Computed values

Calculations on TiMoSi4 (space group F222) with r²SCAN+rVV10 yield a density of states N(E) averaged over approximately E_F ± 0.2 eV of 0.315 states/eV per atom.